ωB97M-V//r²SCAN+rVV10 run on MgCl2(10-14), reaction Mg(CNCH3)* + CNCH3(g) → Mg(CNCH3)2* at a top Mg atom (originally bonded to 5 Cl), 1.56 nm² cell (remark: not checked against measurements; a state may be metastable) finished: reaction energy of the ligand's uptake = -0.52 eV
PBEsol on r²SCAN+rVV10 geometries run on perovskite BaTiO3 with 1 C for Ti in 8 formula units, stress-free, space group R3m, pseudocubic axes a ≤ b ≤ c (remark: not checked against measurements; functionals give different forms of the perovskite cell) finished: mean Born effective charge of C along a = 2.57 e, mean Born effective charge of C along b = 2.57 e, mean Born effective charge of C along c = 2.57 e, mean Born effective charge of O along a = -2.70 e, mean Born effective charge of O along b = -2.70 e, mean Born effective charge of O along c = -2.70 e
r²SCAN on r²SCAN+rVV10 geometries run on hydroxylated wurtzite ZnO(10-10), with 3.0 terminal OH, 3.0 bridging OH and 3.0 H2O per nm², C atom (in CHO2; bonded to H and 2 O) of reacted HCOOH (split into CHO2 (on Zn) and H (on O)), coverage 0.75 per nm² (remark: other products may be lower) finished: Bader charge of C (ground state) = 1.68 e
BEEF-vdW on rev-vdW-DF2 geometries run on adsorbate-free Co(0001) surface, ordered monolayer of the phosphonic acid C6H6F9O3P (R-PO(OH)2 → RPO3H* + ½ H2, R = 1H,1H,2H,2H-perfluorohexyl), 2.72 molecules per nm², 1 per cell (remark: not checked against measurements) finished: reaction energy per molecule (from the uncoated surface and the gas, negative if favourable) = -1.48 eV, work function of the uncoated surface = 5.14 eV
rev-vdW-DF2 run on reaction Ir(MeCp)(cod)* → Ir(MeCp)* + cod* on Ir(211) precovered with 1.1 (MeCp) per nm², 1.82 nm² cell, cod: 1,5-cyclooctadiene (remark: this method missed its lab check on clean surfaces' barriers; DFT didn't follow the whole path) finished: energy of the transition state relative to the gas-phase reactant = -2.85 eV
r²SCAN run on amorphous In-Ga-Zn oxide (In:Ga:Zn = 4:1:1), 12 O atoms (those within 4 Å of the defect) at an O vacancy (charge 0; the missing O was bonded to 4 In; nearest metals In at 1.8 Å, In at 2.0 Å, In at 2.4 Å, In at 2.7 Å and In at 3.6 Å) (remark: not checked against measurements; a learned potential made the glass; it may ionize in a larger cell) finished: mean initial-state O 1s binding-energy shift (relative to the same atoms without the defect) = 0.05 eV
rev-vdW-DF2 run on (101)-oriented alpha-cristobalite SiO2 with 4.9 Q3 Si-OH surface sites per nm², band of the Si-O stretch of OH bonded to Si (mixed with the bend of OH bonded to Si; motion of the slab's own bonds; the lower in wavenumber of 2 such; one mode per cell) at the reacting site after the step O-H* + HfCp2Cl2 → O-Hf(C5H5)2Cl* + HCl, 1.6 nm² cell (remark: the product may have lower forms) finished: mean length of the stretching bonds = 1.640 Å
rev-vdW-DF2//r²SCAN+rVV10 run on 2×1-reconstructed Si(001) with rebonded SB steps, otherwise H-terminated, reaction In(CH3)3(g) → In(CH3)2* + CH3* (dissociative adsorption) at two neighbouring rebonded atoms at a step's foot (bare Si and bare Si), 4.73 nm² cell (remark: not checked against measurements) finished: adsorption energy before reaction (negative if bound) = -0.82 eV, reaction energy (from the separated reactants to the product) = -3.22 eV
r²SCAN-D4//rev-vdW-DF2 run on solid Pd(C11H5F6N2)(acac) (C11H5F6N2 has SMILES FC(F)(F)c1cc(C(F)(F)F)c(-c2ccccn2)[n-]1), molecular crystal, space group P-1, 2 formula units per primitive cell (remark: the same calculation in rev-vdW-DF2 missed its lab check on differences between like compounds; melting and decomposition are ignored; this method overstates metal-organics' vapor pressures, on average over tenfold) finished: log10 of the vapor pressure in Pa (25 °C) = -7.2, log10 of the vapor pressure in Pa (150 °C) = 0.2, log10 of the vapor pressure in Pa (200 °C) = 2.0, log10 of the vapor pressure in Pa (250 °C) = 3.5, sublimation temperature at a vapor pressure of 1 Torr = 477 K
RPBE ΔSCF on r²SCAN+rVV10 geometries run on bare NiSi(010), in the setting Pnma, whose b is the shortest axis, N atom (in C6H18N3Sn; bonded to 2 C and Sn, and to Si of the surface; N-C 1.48 to 1.49 Å, N-Sn 2.39 Å, N-surface Si 1.86 Å) of reacted Sn(NMe2)4 (split into C6H18N3Sn (on Ni and Si) and C2H6N (on Si)), coverage 0.44 per nm² (remark: not checked against measurements; the thin slab distorts; the surface is metastable, as it has a lower form; other products may be lower) finished: core-level N 1s binding-energy shift (relative to N bonded to 2 C and Sn in gaseous Sn(NMe2)4, after adding the adsorbate-free surface's work function) = 0.28 eV
HSE06 run on zinc-blende GeSi, Au-on-Si substitution (AuSi), an ordered alloy, charge +1, spin 1, about C1 symmetry, nucleus: Au with 4 Ge at 2.49 to 2.53 Å, part of the defect and with the most spin (remark: transition-metal guests' couplings missed their lab check; the ground state is unsure; the orbital term is left out, and may be large) finished: principal ¹⁹⁷Au hyperfine value (smallest in size) = -28.9 MHz, principal ¹⁹⁷Au hyperfine value (middle in size) = -31.4 MHz, principal ¹⁹⁷Au hyperfine value (largest in size) = -52.9 MHz, core-polarization part of the isotropic ¹⁹⁷Au hyperfine coupling = -4.34 MHz
RPBE at r²SCAN's lattice run on wurtzite AlN, N-on-Al antisite (NAl), charge +3, Cs symmetry, local vibrational mode: the 2nd highest of 2 finished: harmonic wavenumber = 1007 cm-1
RPBE on r²SCAN+rVV10 geometries run on shorted capacitor of wurtzite AlN (0001) on Pt(111) and under Ti-ended TiN(111), 8 cation planes thick, fcc Pt and rock-salt TiN strained to fit the film, abrupt single-domain model, polarized away from the top interface (remark: the same calculation in HSE06 missed its lab check) finished: electron barrier (interface that the polarization points away from) = 1.86 eV, electron barrier (interface that the polarization points toward) = 3.06 eV, hole barrier (interface that the polarization points away from) = 2.52 eV, hole barrier (interface that the polarization points toward) = 1.32 eV
ωB97M-V/SMD//B3LYP-D4 run on the aqueous cleavage of the Si-N bond of Si(OH)3-NHSi(OH)3 (a cluster model of silicon nitride) by OH⁻ with N(CH3)4⁺, 3 further explicit waters, etchant at 1 mol/L, its parts already together, associative path (remark: this method missed its lab check) finished: Gibbs energy of the product complex relative to the separated reactants (25 °C) = -68.3 kJ/mol
harmonic transition-state theory on RPBE//rev-vdW-DF2 run on reaction Si2H6* → SiH3SiH2* + H* on Si-terminated PtSi(011) (axes b < a < c) precovered with 3.8 CH3 per nm², 1.58 nm² cell finished: log10 of the backward rate constant in s⁻¹ (300 °C, per site at unit coverages) = -0.1
HSE06 run on monoclinic HfO2 [P21/c], Al on Hf's site next to Nb on Hf's site, in its lowest form at each charge (remark: the pair may not be bound; the supercell may bias an open shell's anisotropy; not checked against measurements) finished: change in formation energy at a hydrostatic volume change of -1.5% (charge -2, Fermi level at the valence band top) = -20 meV, change in formation energy at a hydrostatic volume change of +1.5% (charge -2, Fermi level at the valence band top) = 58 meV, change in formation energy at -2% biaxial strain in the (001) plane (charge -2, Fermi level at the valence band top) = -180 meV, change in formation energy at +2% biaxial strain in the (001) plane (charge -2, Fermi level at the valence band top) = 161 meV, change in formation energy at -1% strain under uniaxial stress along [100] (charge -2, Fermi level at the valence band top) = 74 meV, change in formation energy at +1% strain under uniaxial stress along [100] (charge -2, Fermi level at the valence band top) = -66 meV